crystal  system  functional  remark  switching barrier E_b [meV per 4-atom cell]
SnS-type monolayer of Ge2STe (Ge and S above, Ge and Te below)  uniform P reversal, clamped lattice  LDA  not checked against measurements; the gap closes away from the polar form, so it's sensitive to the k-mesh  92.11
single SiS sheet adopting the SnS crystal structure  uniform P reversal, clamped lattice  r²SCAN  not checked against measurements; the gap closes away from the polar form, so it's sensitive to the k-mesh  991.65